DFT results

Compound  Space group  Method  Remark  Atomic volume [Å³ per atom]
InVTe4  P-6m2  PBE+D3(BJ)  doubtful  26.3
In2GaP3  P3m1  PBEsol  -  24.0